When Cu2ScAlO4 in C2/m is calculated with r2SCAN, the density is 4.82 g/cm³, the energy above competing phases is 61 meV/atom and the cohesive energy is 5.73 eV/atom. When Nb2MnLi2O5 in R3m is calculated with HSE06, the largest atomic moment is 3.78 μB, the magnetisation is 0.00 T and the lead of parallel spins over the best other order is -324 meV per magnetic atom. When WLa2O5 in P4/nmm is calculated with r2SCAN (remark: the magnetic order is undecided), the net moment is 0.00 μB/atom. We ran HSE06 on YB3O6 (yttrium metaborate) in C2 and found that its computed band gap is 6.87 eV. We ran r2SCAN on the (21-31) MgLiH3 surface in R3c and found that its surface energy is 0.72 J/m2. We ran r2SCAN on the (11-20) Sc3N surface in P6322 and found that its work function is 3.31 eV. We ran r2SCAN on TiMo3B8 in P21/m and found that its net moment is 0.00 μB/atom. When NbZrTh2Sb2 in Immm is calculated with PBEsol, the net moment is 0.00 μB/atom. When PdTe2 (palladium ditelluride) in R-3m is calculated with r2SCAN, the centre of the filled Pd d states is -3.96 eV. When NaVSO3F4 in P21/m is calculated with r2SCAN+U, the bulk modulus is 16 GPa. We ran HSE06 on TbAg8K5F32 in P422 and found that its energy of formation is -1.78 eV/atom. We ran r2SCAN+rVV10 on TaCO4 in R-3 and found that its density is 4.80 g/cm³, its energy above competing phases is 60 meV/atom and its cohesive energy is 6.86 eV/atom. We ran r2SCAN+U+rVV10 on MoNbO2Br4 in C2/c and found that its energy of formation is -1.44 eV/atom. We ran r2SCAN+rVV10 on Ru3Se5F2 in Pmma (remark: the magnetic order is undecided) and found that its largest atomic moment is 0.38 μB, its magnetisation is 0.11 T, its size of the spin polarisation at Fermi level is 27 % and its lead of parallel spins over the best other order is 0.0 meV per magnetic atom. When the (100) Al6CuPd3Fe2 surface in Immm is calculated with r2SCAN, the work function is 4.79 eV. We ran r2SCAN on InZn3Si in Cmcm and found that its volume is 18.0 Å³/atom. When CuGaAlPN4 in Pc is calculated with HSE06, the computed least direct gap is 3.65 eV and the computed band gap with spin-orbit coupling is 3.38 eV. When ScLaSr2O5 in P21/c is calculated with r2SCAN, the net moment is 0.00 μB/atom. When TiHfAuO5 in Pbcn is calculated with r2SCAN+U, the net moment is 0.00 μB/atom. When Ni4FeO5 in I4/m is calculated with r2SCAN+U, the volume is 9.4 Å³/atom. When CrS (chromium monosulfide) in P63/mmc is calculated with r2SCAN, the largest atomic moment is 3.40 μB, the magnetisation is 0.00 T, the size of the spin polarisation at Fermi level is 0.00 % and the lead of parallel spins over the best other order is -97 meV per magnetic atom. In experiments on CrS (monoclinic, C2/c), the ordered moment is 3.4 μB (for Cr, neutron diffraction). When AgClF in P41 is calculated with r2SCAN, the energy of formation is -0.89 eV/atom. When MnCa2BaPHF4 in R3m is calculated with r2SCAN, the bulk modulus is 62 GPa. When BiSbTe3 in P21/m is calculated with r2SCAN+rVV10, the density is 6.93 g/cm³, the energy above competing phases is -1 meV/atom and the cohesive energy is 2.75 eV/atom. We ran r2SCAN+U+rVV10 on ZrFeF7 in C2/c and found that its energy of formation is -3.42 eV/atom. When Mn5SiO12 in Cmmm is calculated with r2SCAN+U, the twist of the spin spiral is 288 ° per nm, the period of the spin spiral is 12 Å and the angle from collinear of the spiral's nearest spins that turn is 73 °. When V3CP in Pnma is calculated with r2SCAN, the density is 5.74 g/cm³, the energy above competing phases is 56 meV/atom, the cohesive energy is 5.75 eV/atom and the states at Fermi level is 0.70 per eV per atom. We ran r2SCAN with independent particles and HSE06's gap on RuBi3Sr2O12 in C2 (gap: HSE06, wavelength: 589, thickness: 500) and found that its spread of the onset of absorption between polarisations is 0.54 eV, its absorption coefficient at 589 nm is 0.00 per μm, its limiting solar efficiency of a film 500 nm thick is 15.1 % and its electronic permittivity by independent particles is 4.75. When Ga2V5Ti in Pmmm is calculated with r2SCAN, the volume is 14.4 Å³/atom. We ran r2SCAN on the (110) N2H8KSiF7 surface in P212121 (remark: perhaps lowered by a distortion) and found that its surface energy is 0.31 J/m2. When AlNiSb in P21/m is calculated with r2SCAN+rVV10, the energy of formation is -0.42 eV/atom. We ran HSE06 fit to orders on Cu3V2O8 (copper(II) orthovanadate) in R-3m (transition: Néel) and found that its Curie-Weiss temperature by the fit to orders in HSE06 is -28 K.